{"compound": "Rb4Hg3Sn3F18", "space_group": "P-3", "method": "r2SCAN+rVV10 with independent particles and HSE06's gap, at 589 nm", "birefringence at 589 nm, if that lies below the direct gap": 0.496, "refractive index at 589 nm, if that lies below the direct gap": 1.79}